Formula  Space group  System  Theory  Remark  Result
Mg3Cd2ZnS6  P-4m2, No. 115  -  BEEF-vdW  -  energy of formation -1.13 eV per atom
CuAl3P2S2  P-4m2  -  DFT (r2SCAN)  -  energy of formation -0.85 eV per atom
NiAl2S4  C2/m, No. 12  -  DFT-PBEsol  not the ground state; doubtful  density of states within about 0.2 eV of the Fermi level 0.445 states/eV per atom
CuO2F  C222_1, No. 20  -  SevenNet-0 (machine-learned potential)  -  volume 12.0 Å³ per atom
C4H7I2NS2  Cc, No. 9  P = 10 GPa  HSE06+D3(BJ)  -  calculated band gap 3.10 eV
Cr2PdTe6  P-31m  +1% uniaxial strain along [11-20]  PBEsol+SOC  -  density of states within about 0.2 eV of the Fermi level 0.460 states/eV per atom; largest spin moment on one atom 2.791 μB; largest orbital moment on one atom, in size 0.013 μB
LaAu6Si2  P4/mmm  -1.6% biaxial strain in the (001) plane  CHGNet 0.3.0 (machine-learned potential)  -  volume 19.2 Å³ per atom
Na8SF6  R-3, No. 148  -  PET-MAD-S 1.6+D3(BJ) (machine-learned potential)  -  energy of formation -2.56 eV per atom